When a neutral Al-site vacancy (next to 8 Al and 4 Cu) in TaCuAl6 (P4/mmm, tetragonal) (simulation box of 32 atoms) is calculated with r2SCAN meta-GGA, the DOS within ~0.4 eV of E_F is 0.458 states/eV per atom.